Computed values

When tetragonal PdRhNi (I4mm, No. 107) is calculated with r²SCAN, the field gradient Vzz (Pd) is 1.54 ×10²¹ V/m², the field gradient's asymmetry (Pd) is 0.00, the quadrupole coupling size (Pd) is 24.5 MHz and the highest NQR line (Pd) is 7.36 MHz.

We ran r2SCAN+rVV10 on monoclinic MgPa$_2$Sr$_3$P$_6$ (C2/m, No. 12) and found that its field gradient Vzz (Pa) is 8.12 ×10²¹ V/m², its field gradient's asymmetry (Pa) is 0.14, its field gradient Vzz (Mg) is 0.174 ×10²¹ V/m², its field gradient's asymmetry (Mg) is 0.18, its quadrupole coupling size (Mg) is 0.839 MHz and its highest NQR line (Mg) is 0.250 MHz.

When rhombohedral VTiC$_2$ (R$\bar{3}$m, No. 166) is calculated with r²SCAN, the field gradient Vzz (Ti) is 0.90 ×10²¹ V/m², the field gradient's asymmetry (Ti) is 0.00, the quadrupole coupling size (Ti) is 5.38 MHz, the highest NQR line (Ti) is 1.15 MHz, the field gradient Vzz (V) is -1.38 ×10²¹ V/m² and the field gradient's asymmetry (V) is 0.00.

We ran r2SCAN+U on monoclinic MoYCa$_2$O$_6$ (C2/m, No. 12) and found that its field gradient Vzz (Ca) is -1.78 ×10²¹ V/m², its field gradient's asymmetry (Ca) is 0.58, its quadrupole coupling size (Ca) is 1.75 MHz, its highest NQR line (Ca) is 0.363 MHz, its field gradient Vzz (Y) is 7.18 ×10²¹ V/m² and its field gradient's asymmetry (Y) is 0.69.

When tetragonal SrCs$_2$Br$_2$Cl$_2$ (I4/mmm, No. 139) is calculated with r2SCAN+rVV10, the field gradient Vzz (Cl) is -1.11 ×10²¹ V/m², the field gradient's asymmetry (Cl) is 0.92, the quadrupole coupling size (Cl) is 2.19 MHz and the highest NQR line (Cl) is 1.24 MHz.

When triclinic C$_{11}$H$_9$NO$_4$ (P$\bar{1}$, No. 2) is calculated with r2SCAN+rVV10, the field gradient Vzz (N) is -6.35 ×10²¹ V/m², the field gradient's asymmetry (N) is 0.13, the quadrupole coupling size (N) is 3.14 MHz and the highest NQR line (N) is 2.46 MHz.

When monoclinic NpCoKS$_3$ (P2$_1$/m, No. 11) is calculated with r²SCAN, the field gradient Vzz (K) is -0.78 ×10²¹ V/m², the field gradient's asymmetry (K) is 0.05, the quadrupole coupling size (K) is 1.14 MHz, the highest NQR line (K) is 0.568 MHz, the field gradient Vzz (Co) is -3.26 ×10²¹ V/m² and the field gradient's asymmetry (Co) is 0.23.

We ran r2SCAN+rVV10 on tetragonal USrNa$_2$Te$_4$ (I$\bar{4}$m2, No. 119) and found that its field gradient Vzz (Sr) is 0.58 ×10²¹ V/m², its field gradient's asymmetry (Sr) is 0.12, its quadrupole coupling size (Sr) is 4.30 MHz and its highest NQR line (Sr) is 0.717 MHz.

When monoclinic ZrCr$_2$Sr$_3$O$_9$ (C2, No. 5) is calculated with r2SCAN+U, the field gradient Vzz (Cr) is -6.77 ×10²¹ V/m², the field gradient's asymmetry (Cr) is 0.22, the quadrupole coupling size (Cr) is 24.5 MHz, the highest NQR line (Cr) is 12.4 MHz, the field gradient Vzz (Zr) is -1.83 ×10²¹ V/m² and the field gradient's asymmetry (Zr) is 0.98.

We ran r²SCAN on cubic In$_7$Sc (Fm$\bar{3}$m, No. 225) and found that its field gradient Vzz (Sc) is 0.00 ×10²¹ V/m².

We ran r²SCAN on tetragonal TiTlCs$_2$OF$_5$ (I4mm, No. 107) and found that its field gradient Vzz (Ti) is -7.00 ×10²¹ V/m², its field gradient's asymmetry (Ti) is 0.00, its quadrupole coupling size (Ti) is 41.8 MHz, its highest NQR line (Ti) is 8.96 MHz, its field gradient Vzz (O) is -1.67 ×10²¹ V/m² and its field gradient's asymmetry (O) is 0.00.

When rhombohedral BiMg$_3$Y$_4$ (R$\bar{3}$m, No. 166) is calculated with r²SCAN, the field gradient Vzz (Bi) is -6.26 ×10²¹ V/m², the field gradient's asymmetry (Bi) is 0.00, the quadrupole coupling size (Bi) is 63.9 MHz and the highest NQR line (Bi) is 10.7 MHz.

We ran r²SCAN on orthorhombic AlAg$_2$Mg$_2$ (Immm, No. 71) and found that its field gradient Vzz (Al) is 3.81 ×10²¹ V/m², its field gradient's asymmetry (Al) is 0.48, its quadrupole coupling size (Al) is 13.5 MHz and its highest NQR line (Al) is 3.89 MHz.

We ran r²SCAN on orthorhombic Al$_3$Pd$_3$Y$_2$Ca (Amm2, No. 38) and found that its field gradient Vzz (Ca) is -0.60 ×10²¹ V/m², its field gradient's asymmetry (Ca) is 0.75, its quadrupole coupling size (Ca) is 0.594 MHz, its highest NQR line (Ca) is 0.120 MHz, its field gradient Vzz (Y) is -4.09 ×10²¹ V/m² and its field gradient's asymmetry (Y) is 0.78.

When monoclinic CeOBr$_2$ (P2$_1$/m, No. 11) is calculated with r2SCAN+rVV10, the field gradient Vzz (Ce) is -18.2 ×10²¹ V/m², the field gradient's asymmetry (Ce) is 0.77, the field gradient Vzz (O) is -0.66 ×10²¹ V/m², the field gradient's asymmetry (O) is 0.31, the quadrupole coupling size (O) is 0.408 MHz and the highest NQR line (O) is 0.120 MHz.

We ran r²SCAN on TlHfTaO6 (P42nm) and found that its field gradient Vzz (Ta) is 12.4 ×10²¹ V/m², its field gradient's asymmetry (Ta) is 0.14, its quadrupole coupling size (Ta) is 949 MHz and its highest NQR line (Ta) is 203 MHz.